Calculated properties

- AuInBi (P6₃mc), (112̄0) face, film 9.0 angstroms in thickness: MGGAC density of states within about 0.2 eV of the Fermi level 0.338 states/eV per atom